Simulation summary

The reaction Br(g) → Br(surface) on initially bare Mo(100), after adsorbing 1.3 Br per nm² (0.79 nm² cell) was studied in rev-vdW-DF2//r²SCAN+rVV10 (remark: r2SCAN+rVV10 missed its lab check; a rebuilt layer, which a real surface needn't reach; r2SCAN+rVV10's magnetism here may be an artefact), where its average ΔE of reaction over the coverage range from zero to the present coverage equals -4.21 eV.
The reaction N(g) → N(surface) on N-adsorbed Si(100) (θ = 3.4 N/nm², clean starting surface: p(2×2), buckled dimers) (1.18 nm² supercell) was studied in rev-vdW-DF2//r²SCAN+rVV10 (remark: r2SCAN+rVV10 missed its lab check on metals; a rebuilt layer, which a real surface needn't reach), where its average ΔE of reaction over the coverage range from zero to the present coverage equals -6.45 eV.
Within r²SCAN+rVV10, the reaction 1/2 H2(g) → H(surface) on Ge(111), each top Ge atom capped by one H, after adsorption of 1.6 H nm⁻² (1.25 nm² supercell) (remark: this method missed its lab check on metals; a rebuilt layer, which a real surface needn't reach) is found to have an average ΔE of reaction over the coverage range from zero to the present coverage of 0.39 eV.
The reaction Cl(g) → Cl(surface) on Cl/diamond(100), coverage 19.8 Cl nm⁻², adsorbed on the clean 2×1 reconstruction with symmetric dimers (1.01 nm² supercell) was studied in rev-vdW-DF2//r²SCAN+rVV10 (remark: r2SCAN+rVV10 missed its lab check on metals; a rebuilt layer, which a real surface needn't reach; r2SCAN+rVV10's magnetism here may be an artefact), where its average ΔE of reaction over the coverage range from zero to the present coverage equals -2.08 eV.